Computed values

We ran PBE0-D3(BJ) on the gas-phase reaction ZnCl(OiPr) → ZnCl(OH) + propene and found that its size of the imaginary frequency along the reaction coordinate at the transition state is 1782 cm^-1, its RTS(C-H) for bond breaking is 1.375 Å, its RTS(O-C) for bond breaking is 1.901 Å and its RTS(O-H) for bond formation is 1.252 Å.